With r²SCAN+rVV10, we obtain for a slab model of the monoclinic ZrO2 (110) surface (P21/c, free-standing, 3 cation layers) (bare) (remark: not checked against measurements) a mean cation–O bond length for 2-coordinate O on the higher-vacuum-level side of 2.01 Å, a Bader charge averaged over O atoms bound to 2 cations on the face of higher vacuum level of -1.24 e, a mean cation–O bond length for 3-coordinate O on the higher-vacuum-level side of 2.15 Å and a Bader charge averaged over O atoms bound to 3 cations on the face of higher vacuum level of -1.32 e.

With r²SCAN molecular dynamics, we obtain for one impact of a neutral 25 eV Ar atom on amorphous SiO2 with 1.4 free OH per nm² (incident along the normal, on a line that passes 1.52 Å from O 3.6 Å below the top and 1.12 Å from O 6.3 Å below the top, slab at 0 K, depths below the host's highest atom, negative above it) (remark: the total energy wasn't well conserved; one trajectory, not a mean; a learned potential made the glass) a projectile kinetic energy at 517.5 fs of 1.36 eV.

With r²SCAN molecular dynamics, we obtain for one impact of a neutral 8 eV He atom on pristine W(100) (incident along the normal, on a line that passes 1.41 Å from W at the top and 1.74 Å from W at the top, slab at 0 K, depths below the host's highest atom, negative above it) (remark: the total energy wasn't well conserved; one trajectory, not a mean) a total kinetic energy of the slab atoms after 24.2 fs of 0.27 eV, a total kinetic energy of the slab atoms after 27.3 fs of 0.45 eV, a total kinetic energy of the slab atoms after 36.1 fs of 0.55 eV, a total kinetic energy of the slab atoms after 39.7 fs of 0.51 eV, a total kinetic energy of the slab atoms after 43.2 fs of 0.47 eV and a total kinetic energy of the slab atoms after 50 fs of 0.36 eV.

With optB88-vdW//rev-vdW-DF2, we obtain for dissociation of adsorbed CH2CHCH into CHCHCH* and H* on Si-terminated TaSi2(10-12) (remark: the same calculation in rev-vdW-DF2 missed its lab check) a barrier height from the adsorbed reactant to the transition state of 0.68 eV.